First-principles data

| crystal | space group | case | theory | remark | formation energy [eV] |
|---|---|---|---|---|---|
| Bi1 Sb5 Se6 Te3 | P1, no. 1 | neutral missing Se atom (V(Se)) (site 6 of 6), relative to the pure elements, supercell of 30 atoms | DFT (LDA) | doubtful: it includes the strain energy of another functional's geometry | 1.58 |
| SrN6 | Fddd | neutral N vacancy (2-fold site), 56-atom cell, N-rich | vdW-DF-cx | doubtful: it includes the strain energy of another functional's geometry | 0.81 |
| In5 Sr1 | F4̄3m, no. 216 | neutral missing Sr atom (V(Sr)), 24-atom cell, In-rich growth conditions | hybrid DFT (HSE06) | doubtful: it includes the strain energy of another functional's geometry | 1.07 |
| Cu2 Pt2 Y1 | I4/mmm, no. 139 | neutral Cu interstitial (Cuᵢ), relative to the pure elements, supercell of 25 atoms | DFT (r2SCAN) | - | 0.64 |
| Ti6Ru7Al16 | Fm-3m | neutral Ru vacancy (site 1 of 2), 29-atom cell, from the pure elements | LAK | doubtful: it includes the strain energy of another functional's geometry | 1.72 |
| S4 Si1 Sr2 | Ama2, no. 40 | neutral Li interstitial (Liᵢ), relative to the pure elements, supercell of 28 atoms | DFT (r2SCAN) | - | 0.45 |
| Fe1 Rh3 Sc4 | I4/mmm, no. 139 | neutral missing Fe atom (V(Fe)), relative to the pure elements, supercell of 32 atoms | r²SCAN+rVV10 | doubtful: a missing or small moment may come from starting with too little spin, or none | 0.00 |
| Sr2Au6AgZn | C2/m | neutral Au vacancy (site 2 of 2), 30-atom cell, from the pure elements | r²SCAN+D3(BJ) | - | 1.04 |
| Mg1 Pb3 S5 Sn1 | Cm, no. 8 | neutral Mg interstitial (Mgᵢ), relative to the pure elements, supercell of 30 atoms | DFT (r2SCAN) | - | 0.08 |
| ordered In₀.₅Ga₀.₅Se₀.₅Te₀.₅ | P3m1, no. 156 | neutral Ga-on-In antisite defect (Ga(In)) (site 3 of 3), relative to the pure elements, supercell of 36 atoms | r²SCAN+D4 | - | 0.05 |
| C3 Nb5 Ta1 | R3, no. 146 | neutral Ta interstitial (Taᵢ), relative to the pure elements, supercell of 36 atoms | DFT (r2SCAN) | - | 7.19 |
| pyrite-type PdN₂ | - | neutral N interstitial (Nᵢ), 48-atom cell, Pd-rich growth conditions | hybrid DFT (HSE06) | doubtful: it includes the strain energy of another functional's geometry | 2.85 |
| Cd2 Mg1 O7 Zn4 | Cm, no. 8 | neutral missing O atom (V(O)) (site 5 of 7), relative to the pure elements, supercell of 42 atoms | DFT (PBEsol) | - | 3.49 |
| CoAg3C6N6 | P-31m | neutral N-on-C antisite, 32-atom cell, from the pure elements | DFT (r2SCAN) | - | 0.56 |
| TiNi4Au | F-43m | neutral H interstitial, 24-atom cell, from the pure elements | DFT (PBEsol) | - | 0.22 |
| Hf1 Mo1 Pd1 Ti1 | P4mm, no. 99 | neutral missing Mo atom (V(Mo)), relative to the pure elements, supercell of 32 atoms | DFT (LDA) | doubtful: it includes the strain energy of another functional's geometry | 2.69 |
| TaNbMoP3 | Cm | neutral Mo vacancy, 36-atom cell, from the pure elements | PET-MAD-S 1.6 (machine-learned potential) | - | 2.00 |
| Cu1 Ru1 Zn2 | C2/m, no. 12 | neutral O interstitial (Oᵢ), relative to the pure elements, supercell of 36 atoms | AM05 | doubtful: it includes the strain energy of another functional's geometry | -0.41 |
| CdZnSeTe | I212121 | neutral Zn vacancy, 32-atom cell, from the pure elements | hybrid DFT (HSE06) | doubtful: it includes the strain energy of another functional's geometry | 3.62 |
| ordered GaAs₀.₂₅Sb₀.₇₅ | Cm, no. 8 | neutral missing Ga atom (V(Ga)) (site 1 of 6), relative to the pure elements, supercell of 32 atoms | DFT (r2SCAN) | - | 2.53 |
| Al3 Co1 | Cmcm, no. 63 | neutral missing Al atom (V(Al)) (12-fold site), 24-atom cell, Co-rich growth conditions | optB88-vdW | doubtful: it includes the strain energy of another functional's geometry | 0.95 |
| B4 Ga1 P5 | Imm2, no. 44 | neutral missing B atom (V(B)) (site 2 of 2), relative to the pure elements, supercell of 30 atoms | DFT (LDA) | doubtful: it includes the strain energy of another functional's geometry | 3.51 |
| Cu1 Ni1 Y1 Zn1 | R3m, no. 160 | neutral Y-on-Cu antisite defect (Y(Cu)), relative to the pure elements, supercell of 32 atoms | hybrid DFT (HSE06) | doubtful: it includes the strain energy of another functional's geometry | 1.51 |
| Br1 Lu1 S1 | Pmmn, no. 59 | neutral H interstitial (Hᵢ), relative to the pure elements, supercell of 24 atoms | HSE06+D3(BJ) | doubtful: it includes the strain energy of another functional's geometry | 2.23 |
| Br3 Li1 Sn1 | - | neutral missing Sn atom (V(Sn)) in a sheet, relative to the pure elements, supercell of 20 atoms | hybrid DFT (HSE06) | doubtful: it includes the strain energy of another functional's geometry | 2.00 |
| Ba1 Cl1 N3 | P2₁/m, no. 11 | neutral N-on-Cl antisite defect (N(Cl)), relative to the pure elements, supercell of 30 atoms | optB88-vdW | doubtful: it includes the strain energy of another functional's geometry | 6.36 |
| Ga3 Pd2 Rh1 Sc3 | P6̄2m, no. 189 | neutral missing Pd atom (V(Pd)), relative to the pure elements, supercell of 27 atoms | DFT (PBEsol) | - | 2.29 |
| Al5 As5 Ga1 P1 | R3, no. 146 | neutral missing As atom (V(As)) (site 1 of 3), relative to the pure elements, supercell of 24 atoms | SCAN | doubtful: it includes the strain energy of another functional's geometry | 4.47 |
| F4 K1 Na1 O2 W1 | P4/nmm, no. 129 | neutral W-on-Na antisite defect (W(Na)), relative to the pure elements, supercell of 36 atoms | DFT (r2SCAN) | doubtful | 3.85 |
| Au1 Ba1 Ge1 Zn2 | I4mm, no. 107 | neutral Zn-on-Ge antisite defect (Zn(Ge)), relative to the pure elements, supercell of 25 atoms | DFT (PBEsol) | - | 0.74 |
| Ir9 Ta2 Zr1 | P4/mmm, no. 123 | neutral missing Ir atom (V(Ir)) (site 2 of 4), relative to the pure elements, supercell of 24 atoms | DFT (PBEsol) | - | 3.46 |
| Sn5Si2Ge7 | R3m | neutral H interstitial, 42-atom cell, from the pure elements | r²SCAN+D3(BJ)-ATM | doubtful: it includes the strain energy of another functional's geometry | 1.83 |